First-principles data

BaSSe3Sr5Te2 in Cm, No. 8, -2.4% [100] uniaxial strain, lateral dimensions fixed by HSE => calculated smallest direct gap 2.696 eV, energy relative to the unstrained cell 5.570 meV/atom, uniaxial stress, positive in tension -2.338 GPa
HfZn3 in P6_3/mmc, No. 194 by MACE-MPA-0 (machine-learned potential) => formation energy -0.21 eV per atom
BaCoLaO4 in I4mm, No. 107 by r²SCAN => lattice constant a 3.781 Å, lattice constant c 13.91 Å, density 6.662 g/cm³, mean distance to the nearest neighbour 2.138 Å
BrC3N in P2_1/m, No. 11 by r2SCAN+D3(BJ) (remark: doubtful: it relaxed to a cell whose proportions differ from the given one's by over 8%) => formation energy 0.68 eV per atom